Computed values

| formula | space group | case | functional | result |
|---|---|---|---|---|
| C₃N₃Ti₄V₂ | P3m1, trigonal | - | PBEsol+SOC | DOS near EF (about ±0.4 eV) 0.756 states/eV per atom; maximum spin magnetic moment on a single atom 0.369 Bohr magnetons; magnitude of the largest atomic orbital magnetic moment 0.007 Bohr magnetons |
| PdSc₂Zr | P4/mmm, tetragonal | +1% biaxial strain in the (001) plane | hybrid DFT (HSE06) | mean Fermi velocity ⟨vF⟩ 4.100 10⁵ m/s |